Calculated properties

With PBEsol ΔSCF on r2SCAN+rVV10 geometries, we obtain for a surface Si atom (bonded to 3 Si, and to O of the adsorbate; 1.8 Å below the adsorbate-free surface's top heavy atom) beside reacted Ti(OMe)4 (turned into C4H12ClO4Ti (with Cl from the slab, on Si)) on Si(100)-(2×1), with one Cl on each dimer atom (coverage 0.85 per nm²) (remark: its lab check passed, but had no case like this; other products may be lower) a binding energy E<sub>b</sub> of the silicon 2p3/2 level with respect to the vacuum level of the surface without adsorbates (calibrated to one measured line) of 105.91 eV and a Si 2p3/2 binding energy shift relative to the substrate peak of 0.90 eV.